DFT results

formula, symmetry, case, theory, remark, result
orthorhombic KPu2S6, #71, -, HSE06, -, calculated electronic band gap 0.29 eV
monoclinic LiPaBr4, #12, -, r²SCAN+rVV10 shifted to the HSE06 gap, -, α_direct at λ = 589 nm 14 per μm
amorphous Co62B23Zr9Mo6, -, -, r2SCAN, a learned potential made the glass; the density missed its lab check, mean coordination by solid-angle shells 11.885; mean bond length by solid-angle shells 2.476 Å
hexagonal LaZn5(10-10) contact to cubic CsPbBr3(100), -, -, r²SCAN+rVV10 with HSE06 band edges, this method failed a lab check: a barrier's change between two metals on one substrate, Schottky barrier to the conduction band 0.06 eV
hexagonal LiBa3RuIrO9, #186, -, r²SCAN shifted to the HSE06 gap, -, α_direct at λ = 589 nm 33 per μm
HgZrF5, P21/c, -, r2SCAN, -, V_zz(Hg) -40.0 ×10²¹ V/m²; EFG asymmetry (Hg) 0.26; absolute value of eQV_zz/h at the mercury nucleus 375 MHz; max. NQR freq. (Hg) 189 MHz
Mo2Si4O7(PO4)4, P-1, at 300 K, r²SCAN+U, -, lattice thermal conductivity κ_L 2.3 W/m·K; phonon thermal conductivity of the isotopically pure crystal 2.3 W/m·K; lattice thermal conductivity at a grain size of 100 nm 2.2 W/m·K; lattice contribution to the thermal diffusivity 1.2 mm²/s; heat-capacity-weighted anharmonic linewidth (% of frequency) 2.9
gamma-dimagnesium silicate, -, "N_O defect, at the chemical potential limit most favorable to the defect", r²SCAN with HSE06 band edges, -, defect formation energy E^f for a mid-gap Fermi level 2.70 eV
trigonal barium tetragermanate (BaGe4O9), #150, p-type transport, r²SCAN + SOC, -, peak relaxation-time-normalized power factor at 900 K 17 ×10¹⁰ W/(m K² s)
tetragonal KMgBi, #129, electrons as charge carriers, r²SCAN + SOC, "The undoped crystal's own electrons and holes change the coefficient by 10 μV/K or more up to 10¹⁸ per cm³ at 900 K, and the second set's often at heavier doping and lower temperature too. Those values hang on the gap, and on giving electrons and holes the same relaxation time. r2SCAN usually makes a gap too narrow. HSE06 gives these bands a gap of 0.46 eV", "(PF/τ)_max (600 K, abs(S) ≥ 100 μV/K) 3.0 ×10¹⁰ W/(m K² s)"
Ce2PdIn8, P4/mmm, -, r2SCAN, -, average Bader volume of Ce 22.4 Å³; average Bader volume of Pd 21.7 Å³; average Bader volume of In 25.7 Å³
film of TiSi2(010) (Cmcm) on orthorhombic Ba2ZnBi2(010), -, -, r²SCAN+rVV10, this method failed a lab check: work of separation, ideal work of separation 0.84 J/m²
CuBe2GaS4, I-42m, electrons, HSE06 + SOC, -, Seebeck coefficient α for a doping density of 1e+18/cm³ at 600 K -620 uV/K; Seebeck coefficient α for a doping density of 1e+19/cm³ at 600 K -422 uV/K; Seebeck coefficient α for a doping density of 1e+20/cm³ at 600 K -233 uV/K; Seebeck coefficient α for a doping density of 1e+21/cm³ at 600 K -86 uV/K
monoclinic Ag3SbSe2S2, #5, -, r²SCAN+rVV10, -, root-mean-square displacement of silver atoms along a at 298 K 0.177 Å; square root of the b-axis mean-square displacement of Ag at 298 K 0.184 Å; u_rms of Ag along c at 298 K 0.163 Å; root-mean-square displacement of antimony atoms along a at 298 K 0.115 Å; square root of the b-axis mean-square displacement of Sb at 298 K 0.120 Å; u_rms of Sb along c at 298 K 0.112 Å
orthorhombic Sr4Bi2S, #64, electrons as charge carriers, r²SCAN + SOC, "The undoped crystal's own electrons and holes change the coefficient by 10 μV/K or more up to 10¹⁸ per cm³ at 900 K, and the second set's often at heavier doping and lower temperature too. Those values hang on the gap, and on giving electrons and holes the same relaxation time. r2SCAN usually makes a gap too narrow. HSE06 gives these bands a gap of 0.62 eV", "(PF/τ)_max (600 K, abs(S) ≥ 100 μV/K) 6.2 ×10¹⁰ W/(m K² s)"
orthorhombic CuHg2AlTe4, #31, "F_Te defect, at (0, 0.14, 0.65), Wyckoff 2a", HSE06, -, ε(-/+) − E_v 0.63 eV; E_c − ε(-/+) 0.38 eV
orthorhombic NiRhIr2, #25, -, r2SCAN, -, EFG asymmetry (Rh) 0.66
monoclinic Pd3AuAl2, #11, -, r2SCAN, -, V_zz(Au) -12.8 ×10²¹ V/m²; EFG asymmetry (Au) 0.32; absolute value of eQV_zz/h at the gold nucleus 169 MHz; max. NQR freq. (Au) 85.7 MHz
orthorhombic YAgAu2, #59, -, r2SCAN, -, absolute value of eQV_zz/h at the gold nucleus 49.2 MHz; max. NQR freq. (Au) 24.9 MHz
monoclinic BiCrS2, #13, -, r2SCAN, -, plasma energy ħω_p 4.50 eV; √⟨v_F²⟩ 12.2 ×10⁵ m/s; resistivity–mean free path product (ρλ) 29.7 ×10⁻¹⁶ Ω m²; smallest principal plasma frequency 0.77 eV; largest principal plasma frequency 5.70 eV; ρ_0λ along the best axis 18.7 ×10⁻¹⁶ Ω m²
tetragonal Sr2IrCuN, #123, -, r2SCAN, -, absolute value of eQV_zz/h at the iridium nucleus 1101 MHz; max. NQR freq. (Ir) 551 MHz
monoclinic Re2OCl8, #12, -, r²SCAN+rVV10 shifted to the HSE06 gap, -, optical constant n at 589 nm 2.19
monoclinic Rb2HgUCl6, #11, -, r²SCAN+rVV10, -, local magnetic moment on U 1.87 Bohr magnetons
CaAlH5, P21/c, electrons, r²SCAN + SOC, -, Seebeck coefficient α for a doping density of 1e+21/cm³ at room temperature -17 uV/K
Ba2Ge, Pnma, holes, r²SCAN + SOC, "The undoped crystal's own electrons and holes change the coefficient by 10 μV/K or more up to 10¹⁸ per cm³ at 300 K, up to 10¹⁹ at 600 K and up to 10²⁰ at 900 K, and the second set's often at heavier doping and lower temperature too. Those values, of which some even have their sign reversed, hang on the gap, and on giving electrons and holes the same relaxation time. r2SCAN usually makes a gap too narrow. HSE06 gives these bands a gap of 0.33 eV", Seebeck coefficient α for a doping density of 1e+18/cm³ at 600 K 12 uV/K
half-Heusler MgNiSb, #216, "neutral V_Sb defect, in the antimony-rich limit", r2SCAN, ends as Ni on Sb's site beside a vacancy of Ni, change in net magnetisation 0.0 Bohr magnetons
InBi/β-Ga2O3(-201) metal-semiconductor junction, -, -, r²SCAN with HSE06 band edges, this method failed its lab check, Schottky barrier to the conduction band 0.18 eV; Schottky barrier to the valence band 4.00 eV
orthorhombic Pt2AgB, #63, -, r2SCAN, -, V_zz(Pt) -9.90 ×10²¹ V/m²; EFG asymmetry (Pt) 0.05; V_zz(B) -0.28 ×10²¹ V/m²
film of cubic C(111) on rhombohedral MoS2(0001), -, -, r²SCAN+rVV10, -, shortest distance across the interface 3.13 Å
chalcopyrite BeSnAs2, -, V_Be defect, HSE06, -, ε(+/2+) − E_v 0.07 eV; E_c − ε(+/2+) 1.26 eV; ε(0/+) − E_v 0.12 eV; E_c − ε(0/+) 1.21 eV; ε(-/0) − E_v 0.38 eV; E_c − ε(-/0) 0.96 eV
cubic Ti6IrAu, #200, 197Au Mössbauer resonance, r2SCAN, -, quadrupolar splitting for Au 0.11 mm/s; V_zz(Au) 0.97 ×10²¹ V/m²; EFG asymmetry (Au) 0.41
rhombohedral PbBi2CdO6, #146, -, r2SCAN, -, u_rms of Pb along c at 298 K 0.089 Å; u_rms of Pb perpendicular to c at 298 K 0.082 Å; u_rms of Bi along c at 298 K 0.094 Å; u_rms of Bi perpendicular to c at 298 K 0.098 Å; u_rms of Cd along c at 298 K 0.100 Å; u_rms of Cd perpendicular to c at 298 K 0.093 Å